First-principles data

- Ge5NbSi3Ti3 (No. 3), neutral Nb-on-Ge antisite defect (NbGe) (next to 8 Ge, 2 Nb, 1 Si and 3 Ti), cell size N_atoms = 36: revTPSS density of electronic states g(E) within roughly 0.4 eV on either side of the Fermi level 0.382 states/eV per atom